{"compound": "scheelite-type LuLF", "method": "r2SCAN, quasi-harmonic to first order", "thermal expansion along c at 300 K by r2SCAN [10⁻⁶/K]": 10.8, "measured": "linear thermal expansion coefficient 10.8 10⁻⁶/K (along c, 300 K)"}